DFT results

* GaInS<sub>6</sub>Sb<sub>2</sub> [R3]: DFT (PBEsol) (remark: doubtful) static k value 37
* Cs<sub>2</sub>MgNa<sub>2</sub>O<sub>4</sub>Zn [C2]: DFT (PBEsol) static k value 13